First-principles data

Within r²SCAN+rVV10, the C2/c Pd5B2(100)/I-42d CuAlSe2(103) interface is found to have a shortest distance across of 2.45 Å and an interface dipole of -1.32 eV.
the R-3m PdCoO2(01-12)/F-43m BN(110) interface was studied in r²SCAN+rVV10, where its shortest distance across equals 1.48 Å and its interface dipole equals -0.65 eV.